Simulation summary

formula  case  functional  remark  ΔrE for separately adsorbed species [eV]
the reaction cyclo[CH2CH2CH2CHCHCH]* → chd* + H* on Pt(111)  chd: 1,3-cyclohexadiene  r2SCAN+rVV10//rev-vdW-DF2  not checked against measurements  -0.30